Relaxed structures from a DFT study of an O vacancy holding one H in amorphous In-Y oxide (In:Y = 5:1)

They can include metastable forms and reference structures, such as a clean host or a free molecule. Learned potentials proposed many of the starting structures, and made any amorphous part.

A periodic cell (In50O90Y10), relaxed in r2SCAN:
150
Lattice="12.6419 0 0 0 12.6419 0 0 0 12.6419" pbc="T T T"
O 4.171 10.434 0.027
O 5.281 0.393 0.068
In 7.382 12.573 0.195
In 11.207 4.826 0.313
In 12.227 8.057 0.289
O 7.604 7.471 0.421
O 2.251 2.539 0.471
In 9.806 10.506 0.532
In 4.42 2.256 0.573
In 2.806 7.471 0.583
O 12.463 1.187 0.704
O 3.485 5.395 0.73
O 10.608 6.732 0.932
O 1.483 9.032 0.904
O 9.945 3.442 1.238
Y 5.76 5.872 1.153
O 0.971 6.455 1.203
In 10.432 1.295 1.31
In 1.647 4.407 1.289
O 4.726 8 1.352
O 8.091 1.42 1.523
In 7.757 3.486 1.519
O 6.484 11.027 1.578
In 1.567 0.947 1.857
O 5.574 3.466 1.902
O 2.111 11.545 1.884
In 4.437 11.707 1.883
O 3.721 1.052 2.215
In 8.825 7.294 2.226
O 12.328 4.348 2.35
O 9.433 9.375 2.269
O 7.59 5.56 2.392
O 12.047 8.507 2.573
In 12.219 6.484 2.914
Y 1.089 9.887 3.191
In 7.755 10.474 3.171
O 9.158 11.996 3.192
O 10.53 1.688 3.333
O 2.64 4.033 3.285
In 10.317 3.833 3.383
In 5.013 8.444 3.438
O 11.96 11.259 3.405
O 5.088 6.235 3.452
O 7.134 8.479 3.47
O 10.194 6.111 3.592
In 8.22 1.199 3.723
O 1.078 1.728 3.738
O 8.236 3.361 3.701
Y 4.496 2.451 3.78
O 4.642 10.67 3.791
O 6.175 0.925 3.863
In 3.1 5.998 3.992
O 2.846 8.307 4.015
In 10.811 9.601 4.119
In 6.861 4.981 4.297
In 0.787 3.731 4.432
O 0.978 5.981 4.382
In 10.934 0.048 4.592
O 1.78 11.033 5.011
O 11.428 3.999 5.083
In 1.689 0.416 5.213
O 3.726 0.879 5.238
O 5.3 3.924 5.175
O 12.598 9.046 5.192
In 5.642 12.128 5.223
O 9.411 8.557 5.314
O 7.345 10.83 5.256
O 7.832 6.275 5.579
In 9.962 6.588 5.64
O 5.21 8.546 5.633
In 3.409 9.883 5.638
O 9.088 0.826 5.678
In 7.382 8.632 5.908
O 10.576 11.005 5.97
O 12.418 0.409 6.081
O 3.075 6.121 6.082
Y 1.099 7.438 6.197
O 11.81 6.647 6.648
O 1.077 3.672 6.656
O 7.635 3.662 6.806
Y 0.079 10.648 6.796
In 8.728 11.525 6.78
In 4.796 6.948 6.89
O 4.631 11.146 6.854
O 5.989 0.958 7.007
In 11.807 4.558 7.05
In 5.6 3.252 7.148
O 2.035 9.257 7.153
In 8.981 2.185 7.298
In 3.913 0.576 7.357
O 1.938 0.01 7.495
O 3.579 2.762 7.651
In 2.65 4.749 7.702
In 7.799 5.518 7.716
O 9.818 5.67 7.687
O 6.788 7.361 7.68
O 10.969 2.708 7.767
O 7.591 10.008 7.837
Y 0.11 1.397 8.072
O 4.904 5.238 8.099
O 8.591 0.34 8.336
O 1.591 6.594 8.388
O 12.097 9.084 8.447
O 4.356 8.145 8.598
In 5.407 10.069 8.594
O 12.462 12.001 8.944
Y 11.084 7.186 9.005
In 6.597 0.706 9.114
O 12.075 4.995 9.123
O 5.927 2.699 9.184
Y 2.246 8.604 9.312
O 4.223 0.568 9.479
O 8.81 2.798 9.468
In 5.89 7.029 9.642
O 3.548 10.559 9.618
In 1.909 12.045 9.609
O 1.582 1.741 9.772
In 3.638 2.531 9.789
In 10.614 3.695 9.791
O 7.385 5.497 9.818
O 2.578 4.412 9.881
O 9.862 11.075 9.943
O 6.307 11.48 9.947
In 8.246 9.788 9.964
O 9.28 7.911 10.131
In 11.771 10.294 10.139
Y 9.634 0.579 10.385
In 0.932 5.734 10.41
O 6.366 8.918 10.397
O 11.441 1.892 10.523
O 1.18 10.167 10.632
In 7.143 3.435 10.675
O 12.305 7.324 10.915
O 7.578 1.186 11.108
O 2.566 7.054 11.139
In 4.503 11.86 11.108
O 10.085 5.088 11.223
In 3.856 5.28 11.274
O 4.71 3.33 11.455
In 8.503 6.401 11.473
In 0.649 2.073 11.617
O 5.385 6.587 11.619
O 2.388 12.557 11.635
O 0.369 4.251 12.004
O 7.987 10.469 12.126
O 11.486 9.887 12.244
O 7.348 4.551 12.411
In 1.979 10.731 12.53
Y 6.157 9.168 12.616
O 9.751 12.534 12.598

A periodic cell (HIn50O89Y10, charge +1), relaxed in r2SCAN:
150
Lattice="12.6419 0 0 0 12.6419 0 0 0 12.6419" pbc="T T T"
O 5.279 0.396 0.045
O 4.161 10.428 0.006
In 7.373 12.534 0.144
In 11.197 4.823 0.293
In 12.179 8.035 0.253
In 4.409 2.255 0.544
O 2.248 2.537 0.452
O 7.532 7.405 0.477
In 9.837 10.515 0.495
In 2.774 7.479 0.559
O 12.467 1.194 0.688
O 3.466 5.417 0.704
O 10.382 6.76 0.692
O 1.454 9.03 0.891
Y 5.73 5.85 1.087
O 0.907 6.449 1.149
O 9.922 3.409 1.2
In 1.633 4.407 1.246
In 10.448 1.267 1.307
O 4.703 7.982 1.332
In 7.727 3.334 1.415
O 8.091 1.325 1.528
O 6.471 11.022 1.559
In 1.572 0.944 1.838
O 5.589 3.487 1.872
O 2.113 11.543 1.863
In 4.424 11.699 1.862
O 3.732 1.056 2.194
In 8.809 7.371 2.22
O 9.437 9.422 2.243
O 12.289 4.379 2.289
H 7.611 5.709 2.511
O 11.994 8.465 2.514
In 12.262 6.48 2.944
O 2.644 4.038 3.242
Y 1.071 9.879 3.157
In 7.752 10.501 3.151
O 9.171 12.005 3.224
O 10.494 1.706 3.332
In 10.321 3.844 3.318
O 5.162 6.202 3.384
In 5.026 8.448 3.404
O 7.146 8.482 3.403
O 11.958 11.257 3.371
O 8.186 3.465 3.544
O 10.163 6.129 3.484
In 8.231 1.215 3.729
O 1.085 1.73 3.721
Y 4.487 2.438 3.773
O 4.659 10.669 3.776
O 6.193 0.96 3.879
In 3.155 5.977 3.976
O 2.878 8.264 3.969
In 10.802 9.612 4.101
In 6.822 4.993 4.275
In 0.809 3.723 4.426
O 1.021 5.961 4.365
In 10.933 0.044 4.579
O 11.429 4.074 5.013
O 1.793 11.02 4.968
O 12.611 9.033 5.131
In 1.698 0.403 5.194
O 3.734 0.874 5.222
O 5.279 3.93 5.16
O 7.349 10.826 5.243
In 5.654 12.139 5.217
O 9.402 8.539 5.256
O 7.824 6.27 5.53
In 9.955 6.568 5.577
O 5.231 8.524 5.599
In 3.432 9.885 5.608
O 9.089 0.846 5.67
In 7.393 8.64 5.911
O 10.575 10.996 5.952
O 12.424 0.397 6.054
O 3.111 6.119 6.06
Y 1.121 7.433 6.168
O 1.079 3.677 6.621
O 11.815 6.651 6.573
O 7.643 3.672 6.761
Y 0.09 10.641 6.764
O 4.646 11.146 6.837
In 8.731 11.533 6.77
In 4.815 6.958 6.902
O 5.996 0.973 7.01
In 11.807 4.566 7.005
In 5.611 3.258 7.139
O 2.057 9.251 7.115
In 3.923 0.58 7.349
In 8.978 2.19 7.293
O 1.948 0.013 7.466
O 3.592 2.772 7.636
O 9.82 5.692 7.624
O 10.98 2.716 7.713
In 2.657 4.748 7.674
In 7.808 5.509 7.713
O 6.824 7.359 7.669
O 7.599 10.01 7.828
Y 0.109 1.385 8.059
O 4.942 5.243 8.1
O 8.591 0.34 8.328
O 1.6 6.597 8.351
O 12.108 9.083 8.4
O 4.396 8.153 8.604
In 5.428 10.089 8.588
Y 11.086 7.201 8.937
O 12.478 11.975 8.899
In 6.603 0.737 9.129
O 12.062 5.017 9.076
O 5.956 2.74 9.19
Y 2.277 8.605 9.279
O 8.824 2.803 9.432
O 4.257 0.587 9.47
O 3.561 10.575 9.588
In 1.91 12.038 9.581
O 1.605 1.731 9.742
In 10.651 3.669 9.748
In 5.954 7.037 9.652
In 3.654 2.545 9.774
O 2.562 4.413 9.845
O 7.466 5.538 9.852
O 9.877 11.079 9.935
In 8.256 9.803 9.959
O 6.329 11.497 9.957
O 9.323 7.941 10.138
In 11.783 10.281 10.104
Y 9.646 0.58 10.366
O 11.486 1.852 10.432
In 0.914 5.735 10.376
O 6.386 8.928 10.404
O 1.193 10.149 10.595
In 7.198 3.504 10.657
O 12.256 7.294 10.886
O 7.604 1.228 11.122
O 2.536 7.062 11.115
In 4.494 11.863 11.092
O 10.041 4.952 11.224
In 3.829 5.302 11.226
O 4.7 3.363 11.451
In 8.667 6.469 11.55
In 0.662 2.053 11.586
O 5.361 6.588 11.604
O 2.369 12.551 11.615
O 0.36 4.237 11.968
O 7.998 10.447 12.128
O 11.517 9.894 12.215
O 7.345 4.585 12.472
In 1.96 10.722 12.505
Y 6.136 9.162 12.615
O 9.77 12.535 12.572

A periodic cell (HIn50O89Y10, charge +1), relaxed in HSE06:
150
Lattice="12.6419 0 0 0 12.6419 0 0 0 12.6419" pbc="T T T"
O 5.278 0.409 0.042
Y 6.165 9.183 0.01
O 4.188 10.444 0.015
In 12.194 8.029 0.241
In 7.368 12.552 0.164
In 11.189 4.821 0.305
O 7.553 7.374 0.422
O 2.213 2.531 0.497
In 2.773 7.468 0.54
In 9.843 10.516 0.465
In 4.386 2.248 0.552
O 12.462 1.192 0.71
O 3.452 5.413 0.693
O 10.405 6.764 0.685
O 1.467 9.025 0.877
Y 5.723 5.837 1.05
O 0.909 6.453 1.143
O 9.922 3.409 1.22
In 10.448 1.279 1.321
In 1.626 4.416 1.254
O 4.701 7.967 1.298
In 7.716 3.325 1.431
O 8.095 1.326 1.549
O 6.485 11.059 1.567
O 2.099 11.545 1.848
In 1.565 0.942 1.866
O 5.573 3.464 1.873
In 4.427 11.701 1.859
O 3.735 1.044 2.203
In 8.814 7.389 2.176
O 9.457 9.44 2.221
O 12.28 4.399 2.276
H 7.592 5.689 2.481
O 12.009 8.467 2.518
In 12.258 6.485 2.936
O 7.128 8.493 3.218
Y 1.06 9.894 3.156
In 7.761 10.494 3.151
O 10.489 1.695 3.343
In 10.323 3.839 3.325
O 2.635 4.058 3.254
O 9.151 12.002 3.29
O 5.146 6.196 3.368
In 5.038 8.434 3.384
O 11.951 11.252 3.398
O 8.191 3.469 3.546
O 10.157 6.143 3.474
In 8.233 1.219 3.749
O 1.111 1.732 3.75
Y 4.506 2.423 3.781
O 4.665 10.666 3.764
O 6.203 0.959 3.917
In 3.154 5.989 3.981
O 2.91 8.282 3.974
In 10.799 9.61 4.096
In 6.812 5.007 4.252
O 1.028 5.989 4.346
In 0.827 3.737 4.434
In 10.925 0.037 4.597
O 11.45 4.064 5
O 1.798 11.018 4.964
O 12.6 9.037 5.135
In 1.7 0.393 5.215
O 3.732 0.865 5.23
O 5.323 3.897 5.16
O 9.352 8.546 5.214
In 5.64 12.121 5.212
O 7.339 10.816 5.251
O 7.811 6.25 5.529
In 9.933 6.589 5.556
O 5.281 8.511 5.579
In 3.431 9.871 5.589
O 9.096 0.863 5.693
In 7.401 8.687 6.005
O 10.555 10.992 5.964
O 12.425 0.375 6.066
O 3.125 6.148 6.059
Y 1.114 7.43 6.165
O 11.806 6.649 6.534
O 1.093 3.749 6.604
O 7.657 3.657 6.841
Y 0.068 10.621 6.752
O 4.64 11.129 6.825
In 8.721 11.562 6.763
In 4.833 6.974 6.899
O 5.991 0.966 7.035
In 11.803 4.575 6.993
O 2.058 9.242 7.104
In 5.623 3.259 7.16
In 3.933 0.588 7.349
In 9.002 2.188 7.326
O 1.96 0.051 7.484
O 3.606 2.786 7.645
O 9.814 5.74 7.592
O 11.003 2.726 7.724
In 2.677 4.771 7.662
In 7.816 5.521 7.703
O 6.837 7.365 7.683
O 7.604 10.031 7.842
Y 0.099 1.347 8.081
O 4.954 5.253 8.062
O 8.591 0.339 8.342
O 1.592 6.619 8.34
O 12.072 9.094 8.386
O 4.423 8.164 8.602
In 5.415 10.107 8.599
Y 11.088 7.21 8.911
O 12.497 11.954 8.899
In 6.599 0.745 9.143
O 12.032 5.037 9.066
O 5.973 2.744 9.222
Y 2.3 8.602 9.266
O 4.245 0.592 9.466
O 8.868 2.786 9.462
O 3.561 10.575 9.591
In 1.917 12.022 9.581
In 5.971 7.048 9.664
O 1.57 1.723 9.775
In 3.6 2.531 9.766
In 10.685 3.659 9.774
O 2.537 4.43 9.807
O 7.49 5.553 9.842
O 6.306 11.503 9.946
In 8.26 9.805 9.97
O 9.883 11.074 9.975
O 9.336 7.952 10.114
In 11.791 10.271 10.1
Y 9.634 0.57 10.391
In 0.901 5.745 10.351
O 6.404 8.925 10.437
O 11.477 1.838 10.453
In 7.251 3.514 10.636
O 1.2 10.129 10.588
O 12.242 7.282 10.874
O 7.614 1.199 11.124
O 2.528 7.052 11.104
In 4.496 11.877 11.095
In 3.792 5.273 11.22
O 10.015 4.915 11.251
O 4.572 3.323 11.45
In 8.701 6.486 11.51
In 0.639 2.064 11.616
O 5.348 6.513 11.565
O 2.389 12.515 11.597
O 0.341 4.239 11.962
O 8 10.461 12.134
O 11.509 9.869 12.2
O 7.302 4.515 12.467
In 1.987 10.706 12.497
O 9.774 12.54 12.604

A periodic cell (In50O90Y10), relaxed in HSE06:
150
Lattice="12.6419 0 0 0 12.6419 0 0 0 12.6419" pbc="T T T"
O 4.191 10.449 0.028
O 5.28 0.402 0.065
In 7.377 12.59 0.212
In 11.205 4.821 0.329
In 12.239 8.047 0.279
O 7.617 7.459 0.389
O 2.227 2.536 0.507
In 9.795 10.484 0.487
In 4.407 2.253 0.576
In 2.808 7.464 0.569
O 12.459 1.186 0.726
O 3.479 5.399 0.718
O 10.63 6.728 0.939
O 1.492 9.026 0.89
Y 5.757 5.867 1.125
O 0.979 6.458 1.202
In 10.431 1.29 1.333
O 9.953 3.435 1.26
In 1.648 4.415 1.298
O 4.733 7.995 1.326
O 8.092 1.423 1.542
In 7.758 3.483 1.519
O 6.5 11.046 1.58
In 1.564 0.949 1.881
O 5.57 3.452 1.894
O 2.096 11.549 1.867
In 4.441 11.708 1.875
O 3.73 1.043 2.217
In 8.829 7.294 2.203
O 9.424 9.383 2.242
O 12.333 4.362 2.346
O 7.579 5.57 2.371
O 12.055 8.508 2.577
In 12.221 6.488 2.909
Y 1.079 9.899 3.192
In 7.76 10.482 3.172
O 10.53 1.677 3.35
O 2.637 4.056 3.293
O 9.138 12.004 3.256
In 10.327 3.823 3.393
O 5.075 6.24 3.435
In 5.014 8.445 3.422
O 7.124 8.499 3.444
O 11.947 11.249 3.437
O 10.198 6.115 3.587
In 8.219 1.213 3.747
O 8.244 3.374 3.692
O 1.112 1.735 3.762
Y 4.511 2.435 3.786
O 4.646 10.676 3.773
O 6.183 0.931 3.901
In 3.1 6.012 3.998
O 2.863 8.327 4.005
In 10.812 9.592 4.113
In 6.853 4.994 4.271
In 0.805 3.745 4.437
O 0.987 6.005 4.367
In 10.916 0.036 4.614
O 1.78 11.032 5.008
O 11.449 4 5.076
In 1.687 0.407 5.232
O 3.72 0.877 5.244
O 5.344 3.895 5.169
O 12.591 9.043 5.196
In 5.627 12.116 5.219
O 9.397 8.555 5.283
O 7.332 10.825 5.265
O 7.83 6.262 5.561
In 9.959 6.598 5.626
O 5.216 8.542 5.619
In 3.401 9.877 5.63
O 9.088 0.843 5.704
In 7.377 8.64 5.895
O 10.554 11.002 5.989
O 12.416 0.388 6.091
O 3.085 6.148 6.08
Y 1.094 7.433 6.195
O 1.094 3.734 6.639
O 11.812 6.638 6.627
Y 0.049 10.624 6.784
O 4.62 11.14 6.842
In 8.711 11.537 6.779
O 7.647 3.65 6.875
In 4.801 6.968 6.891
O 5.982 0.956 7.029
In 11.812 4.559 7.046
O 2.03 9.249 7.147
In 5.611 3.256 7.163
In 9 2.181 7.331
In 3.921 0.591 7.356
O 1.948 0.052 7.508
O 3.594 2.78 7.66
In 2.667 4.769 7.693
In 7.806 5.533 7.697
O 9.812 5.713 7.655
O 6.795 7.365 7.664
O 10.99 2.713 7.779
O 7.59 10.022 7.85
Y 0.101 1.356 8.092
O 4.912 5.249 8.068
O 8.591 0.336 8.352
O 1.592 6.609 8.384
O 12.053 9.09 8.437
O 4.382 8.158 8.598
In 5.409 10.09 8.592
O 12.487 11.975 8.942
Y 11.082 7.19 8.985
In 6.595 0.714 9.121
O 12.046 5.01 9.12
O 5.937 2.7 9.208
Y 2.277 8.604 9.3
O 4.199 0.577 9.476
O 8.845 2.786 9.492
In 5.911 7.042 9.637
O 3.552 10.56 9.612
In 1.921 12.028 9.602
O 1.547 1.743 9.801
In 3.592 2.526 9.784
In 10.644 3.678 9.819
O 7.402 5.508 9.803
O 2.564 4.43 9.855
O 6.278 11.496 9.937
In 8.259 9.777 9.954
O 9.872 11.067 9.987
O 9.285 7.904 10.12
In 11.784 10.283 10.136
Y 9.616 0.564 10.412
In 0.923 5.74 10.39
O 6.384 8.918 10.405
O 11.427 1.869 10.546
O 1.189 10.144 10.624
In 7.18 3.441 10.653
O 12.286 7.3 10.913
O 7.584 1.173 11.115
O 2.56 7.048 11.135
In 4.502 11.876 11.104
O 10.057 5.039 11.258
In 3.835 5.266 11.266
In 8.516 6.398 11.448
O 4.616 3.306 11.454
In 0.626 2.077 11.644
O 5.379 6.541 11.583
O 2.398 12.524 11.614
O 0.354 4.25 12
O 7.979 10.476 12.112
O 11.476 9.856 12.229
O 7.329 4.514 12.403
In 2 10.717 12.521
Y 6.174 9.183 12.617
O 9.742 12.527 12.637

A periodic cell (HIn50O89Y10, net moment 1 μB), relaxed in r2SCAN:
150
Lattice="12.6419 0 0 0 12.6419 0 0 0 12.6419" pbc="T T T"
O 4.155 10.448 0.045
O 5.247 0.427 0.122
In 12.178 8.022 0.122
In 7.339 12.56 0.176
In 11.148 4.811 0.311
O 7.499 7.4 0.443
In 9.813 10.535 0.426
O 2.196 2.559 0.476
In 2.774 7.512 0.548
In 4.36 2.291 0.593
O 10.363 6.788 0.618
O 12.428 1.223 0.693
O 3.427 5.456 0.744
O 1.447 9.05 0.866
Y 5.704 5.848 1.102
O 0.863 6.49 1.092
In 1.595 4.44 1.244
In 10.421 1.289 1.332
O 9.878 3.434 1.273
O 4.703 7.993 1.384
In 7.687 3.358 1.469
O 8.068 1.343 1.564
O 6.461 11.039 1.61
In 1.543 0.964 1.843
O 5.554 3.501 1.925
O 2.125 11.563 1.882
In 4.425 11.741 1.92
In 8.793 7.387 2.141
O 9.418 9.454 2.17
O 3.702 1.099 2.255
O 12.271 4.414 2.285
O 12.024 8.53 2.43
H 7.602 5.704 2.523
In 12.263 6.538 2.882
Y 1.111 9.902 3.142
In 7.747 10.492 3.192
O 2.638 4.073 3.259
O 9.165 11.993 3.258
O 10.449 1.72 3.364
In 10.283 3.883 3.366
O 5.185 6.218 3.446
O 10.172 6.211 3.422
O 7.23 8.456 3.412
O 12.003 11.326 3.356
In 5.097 8.442 3.47
O 8.156 3.479 3.605
In 8.217 1.216 3.747
O 1.037 1.737 3.722
Y 4.507 2.474 3.834
O 4.694 10.676 3.831
O 6.182 0.935 3.917
In 10.829 9.678 3.937
In 3.145 6.017 3.984
O 2.913 8.296 3.967
O 0.993 6.029 4.332
In 0.797 3.75 4.403
In 6.877 5.061 4.379
In 10.915 0.065 4.602
O 11.443 4.081 4.997
O 1.789 11.044 4.975
O 12.574 9.039 5.107
In 1.674 0.444 5.217
O 3.715 0.906 5.236
O 5.311 3.98 5.228
O 7.373 10.748 5.317
In 5.68 12.14 5.296
In 10.034 7.107 5.378
O 8.043 6.308 5.552
In 3.434 9.898 5.614
O 9.028 0.817 5.692
O 5.25 8.517 5.673
O 10.515 10.925 5.888
O 12.389 0.381 6.078
O 3.023 6.112 6.069
Y 1.042 7.421 6.182
In 7.37 8.688 6.299
O 1.054 3.647 6.548
O 11.684 6.622 6.587
Y 0.097 10.702 6.734
In 8.731 11.535 6.819
O 7.633 3.804 6.862
O 4.602 11.181 6.872
O 5.993 1.021 7.048
In 11.728 4.542 7.005
In 4.676 6.965 6.965
O 9.331 8.221 6.993
O 2.041 9.233 7.078
In 8.863 2.188 7.297
In 5.586 3.423 7.257
In 3.905 0.654 7.358
O 1.924 0.087 7.472
O 10.865 2.638 7.595
O 3.574 2.801 7.675
In 2.529 4.724 7.711
In 8.083 5.659 7.722
O 6.688 7.214 7.709
O 7.408 10.138 7.952
Y 0.081 1.549 8.09
O 4.729 5.279 8.218
O 10.043 5.411 8.258
O 1.485 6.606 8.328
O 8.527 0.33 8.35
O 12.21 9.209 8.389
Y 10.805 7.536 8.71
O 4.306 8.181 8.651
In 5.3 10.133 8.681
O 12.451 12.074 8.908
O 12.484 4.309 9.006
In 6.554 0.762 9.176
O 5.923 2.783 9.259
Y 2.152 8.632 9.28
O 4.24 0.619 9.491
O 8.792 2.748 9.452
O 3.468 10.62 9.637
In 1.869 12.121 9.602
In 10.582 3.767 9.659
In 5.885 7.01 9.687
O 1.597 1.721 9.799
In 3.625 2.578 9.822
O 2.503 4.42 9.884
O 7.464 5.577 9.87
O 9.822 11.113 9.929
In 8.139 9.895 10.014
In 11.762 10.409 10.087
O 6.265 11.533 10.056
O 9.209 8.046 10.175
In 0.766 5.709 10.269
Y 9.611 0.649 10.367
O 11.424 1.896 10.433
O 6.289 8.931 10.43
O 1.142 10.199 10.623
In 7.233 3.543 10.677
O 12.088 7.254 10.725
O 2.408 7.084 11.114
O 7.56 1.25 11.164
In 3.726 5.335 11.239
In 4.446 11.921 11.152
O 9.93 4.831 11.294
O 4.616 3.4 11.51
In 8.692 6.492 11.52
In 0.573 2.142 11.579
O 5.264 6.61 11.638
O 2.376 12.574 11.66
O 0.317 4.28 12.001
O 7.938 10.483 12.147
O 11.487 9.892 12.163
O 7.273 4.576 12.511
In 1.964 10.744 12.512
Y 6.089 9.171 12.637
O 9.739 12.567 12.581

A periodic cell (HIn50O89Y10, net moment 1 μB), relaxed in HSE06:
150
Lattice="12.6419 0 0 0 12.6419 0 0 0 12.6419" pbc="T T T"
Y 6.115 9.196 0.033
O 5.247 0.44 0.118
In 12.197 8.019 0.105
O 4.178 10.466 0.055
In 7.334 12.578 0.192
In 11.143 4.816 0.315
O 7.524 7.377 0.401
In 9.826 10.548 0.401
O 2.172 2.556 0.518
In 2.776 7.501 0.533
In 4.341 2.287 0.602
O 10.388 6.798 0.606
O 12.426 1.228 0.712
O 3.417 5.455 0.729
O 1.465 9.045 0.853
Y 5.699 5.838 1.068
O 0.865 6.497 1.087
In 1.589 4.45 1.247
In 10.425 1.304 1.344
O 9.882 3.436 1.279
O 4.706 7.981 1.35
In 7.678 3.347 1.478
O 8.069 1.344 1.581
O 6.469 11.069 1.62
In 1.537 0.967 1.868
O 5.539 3.478 1.931
O 2.108 11.569 1.866
In 4.424 11.739 1.918
In 8.811 7.413 2.099
O 9.436 9.478 2.148
O 3.707 1.082 2.259
O 12.262 4.439 2.276
O 12.044 8.536 2.437
H 7.574 5.68 2.498
In 12.26 6.548 2.874
Y 1.106 9.918 3.141
In 7.756 10.492 3.189
O 2.618 4.105 3.264
O 7.205 8.471 3.269
O 9.143 11.998 3.31
O 10.452 1.71 3.371
In 10.288 3.876 3.365
O 5.165 6.216 3.433
O 10.161 6.229 3.398
O 11.995 11.318 3.382
In 5.1 8.431 3.453
O 8.167 3.474 3.596
O 1.072 1.747 3.75
In 8.216 1.22 3.763
Y 4.517 2.448 3.841
O 4.696 10.675 3.822
In 10.84 9.662 3.936
O 6.19 0.934 3.959
In 3.136 6.035 3.988
O 2.942 8.316 3.959
In 6.859 5.054 4.337
O 0.99 6.063 4.321
In 0.806 3.77 4.407
In 10.906 0.053 4.615
O 11.451 4.09 4.986
O 1.794 11.045 4.974
O 12.578 9.044 5.114
In 1.673 0.435 5.237
O 3.71 0.896 5.249
O 5.347 3.94 5.218
O 7.367 10.735 5.327
In 5.664 12.119 5.295
In 9.996 7.06 5.367
O 8.044 6.224 5.547
In 3.427 9.883 5.602
O 9.031 0.835 5.707
O 5.289 8.504 5.662
O 10.498 10.931 5.904
O 12.39 0.361 6.085
O 3.031 6.156 6.062
Y 1.026 7.418 6.186
In 7.362 8.725 6.372
O 1.071 3.727 6.534
O 11.663 6.617 6.57
Y 0.073 10.68 6.715
In 8.719 11.566 6.804
O 7.63 3.761 6.932
O 4.595 11.157 6.862
In 11.734 4.54 7.004
In 4.693 6.98 6.966
O 9.31 8.2 6.957
O 5.983 0.988 7.074
O 2.041 9.223 7.074
In 8.891 2.183 7.326
In 5.586 3.406 7.263
In 3.909 0.65 7.364
O 1.928 0.113 7.493
O 10.888 2.64 7.6
O 3.579 2.797 7.678
In 2.56 4.748 7.691
In 8.072 5.635 7.711
O 6.701 7.204 7.721
O 7.412 10.164 7.98
Y 0.063 1.5 8.123
O 4.732 5.268 8.152
O 10.028 5.411 8.248
O 1.496 6.629 8.32
O 8.536 0.331 8.362
O 12.155 9.219 8.37
Y 10.788 7.535 8.678
O 4.343 8.191 8.655
In 5.296 10.155 8.693
O 12.463 12.06 8.924
O 12.457 4.353 9.01
In 6.554 0.771 9.187
O 5.932 2.783 9.28
Y 2.187 8.63 9.27
O 4.225 0.622 9.493
O 8.82 2.743 9.481
O 3.473 10.62 9.64
In 1.874 12.107 9.607
In 10.589 3.782 9.67
In 5.919 7.039 9.705
O 1.566 1.715 9.831
In 3.577 2.566 9.811
O 2.497 4.44 9.844
O 7.482 5.593 9.872
In 8.142 9.917 10.034
O 9.833 11.119 9.99
O 9.216 8.07 10.149
In 11.768 10.392 10.083
O 6.246 11.544 10.05
In 0.769 5.729 10.246
Y 9.607 0.649 10.392
O 11.417 1.901 10.438
O 6.307 8.941 10.47
O 1.149 10.177 10.612
In 7.261 3.556 10.658
O 12.086 7.25 10.714
O 2.415 7.081 11.106
O 7.571 1.223 11.163
In 3.704 5.312 11.233
In 4.449 11.936 11.157
O 9.921 4.838 11.306
O 4.508 3.364 11.507
In 8.73 6.524 11.483
In 0.547 2.155 11.603
O 5.264 6.542 11.601
O 2.388 12.542 11.644
O 0.307 4.284 12.006
O 11.486 9.873 12.153
O 7.942 10.505 12.16
O 7.224 4.504 12.509
In 1.985 10.729 12.502
O 9.749 12.579 12.611
